We ran DFT (LDA) on CSe₂ (Cmce, no. 64) (at 4 gigapascals) and found that its average electron effective mass is 0.43 m_0.
When RbBr (R3m, no. 160) is calculated with DFT-r2SCAN, the average electron effective mass is 0.39 m_0.
We ran AK13 on HgGe₂O₅ (P-1, no. 2) and found that its average electron effective mass is 0.30 m_0.
When Li₃Hg₂In₃Se₈ (P-4, no. 81) is calculated with DFT-PBEsol, the average electron effective mass is 0.12 m_0.
We ran DFT-PBEsol on BaTi₂O₅ (Pnma, no. 62) (+1.6% [010] uniaxial strain, lateral dimensions fixed) and found that its average electron effective mass is 1.99 m_0.
We ran DFT-PBEsol on Fr₂KGaCl₆ (Fm-3m, no. 225) and found that its average electron effective mass is 0.51 m_0.
We ran N12 on Ga₅Al₃Se₇S (P3m1, no. 156) and found that its average electron effective mass is 0.24 m_0.
When In₃Al₄P₄As₃ (R3m, no. 160) is calculated with DFT-r2SCAN, the average electron effective mass is 0.36 m_0.
We ran DFT-HSE06 on B₂SbAs (Cm, no. 8) (+2% strain applied along the [100] axis) and found that its average electron effective mass is 0.29 m_0.
When Ba₂CdO₃ (I4/mmm, no. 139) is calculated with DFT-r2SCAN, the average electron effective mass is 0.41 m_0.
When AuAlS₂ (R3m, no. 160) is calculated with TASK (remark: doubtful), the average electron effective mass is 0.22 m_0.
We ran vdW-DF on LiCa2AgCl6 (R3) and found that its average electron effective mass is 0.58 m_0.
When BePb₃Te₃S (R3m, no. 160) is calculated with TASK, the average electron effective mass is 1.06 m_0.
When CsAlAsH (P3m1) is calculated with SCAN, the average electron effective mass is 0.21 m_0.
We ran DFT-r2SCAN on C₈H₇ClO₂Ru (P-1, no. 2) (+3% biaxial strain parallel to (001), zero out-of-plane strain) and found that its average electron effective mass is 2.94 m_0.
When Hg₃PI₃ (Pm, no. 6) is calculated with DFT-PBEsol, the average electron effective mass is 0.10 m_0.
We ran DFT-PBEsol on Al2Te3 (I41md) and found that its average electron effective mass is 0.36 m_0.
We ran DFT-r2SCAN on CdZn₃SSe₃ (Cm, no. 8) and found that its average electron effective mass is 0.13 m_0.
We ran DFT-PBEsol on Y₄Ag₄Se₃STe₄ (Pm, no. 6) (remark: doubtful) and found that its average electron effective mass is 0.63 m_0.
When Sr₂B₂SiO₇ (P-42₁m, no. 113) is calculated with DFT-PBEsol, the average electron effective mass is 0.54 m_0.
When TlNiInF6 (P312) is calculated with DFT-PBEsol (remark: doubtful: two programs disagree under PBEsol), the average electron effective mass is 3.11 m_0.
When CdZnSnO4 (P2/m) is calculated with DFT-PBEsol, the average electron effective mass is 0.16 m_0.
We ran SCAN on BeO (P42/mnm) (+3% biaxial strain in the (100) plane, other dimensions held) and found that its average electron effective mass is 0.55 m_0.
We ran DFT (LDA) on BaSrCl₄ (P4/mmm, no. 123) (+0.8% (110) biaxial strain) and found that its average electron effective mass is 0.39 m_0.
We ran v2-sregTM on BaCaSn₂O₆ (P4/mmm, no. 123) and found that its average electron effective mass is 0.21 m_0.
When NaLuTe₂ (P6₃/mmc, no. 194) is calculated with DFT-r2SCAN, the average electron effective mass is 0.46 m_0.
We ran r2SCAN+D3(BJ) on C₁₄H₁₀N₄O₄ (P-1, no. 2) (-2.4% [100] uniaxial strain, lateral dimensions fixed) and found that its average electron effective mass is 3.42 m_0.
When PbCd₄Se₅ (Imm2, no. 44) is calculated with mBJ, the average electron effective mass is 0.59 m_0.
We ran DFT-r2SCAN on AuS2Cl (C2221) (+1% uniaxial strain along [100], other dimensions held) and found that its average electron effective mass is 0.59 m_0.
When C₆H₄BBrO₂ (C2/c, no. 15) (-0.75% (001) biaxial strain) is calculated with TASK, the average electron effective mass is 2.47 m_0.
We ran DFT-r2SCAN on wolframite-type MgWO4 (P2/c) (-1.5% uniaxial strain along [010], other dimensions held) and found that its average electron effective mass is 2.53 m_0.
When HfZr₂O₆ (P-3m1, no. 164) is calculated with DFT-PBEsol, the average electron effective mass is 0.81 m_0.